Ca2InRh (Cm)
functional: r2SCAN+rVV10
states at the Fermi level per eV per atom of its element (Ca 3d): 0.37
states at the Fermi level per eV per atom of its element (Rh 4d): 0.47
states at the Fermi level per eV per atom of its element (In 5s): 0.047
states at the Fermi level per eV per atom of its element (In 5p): 0.78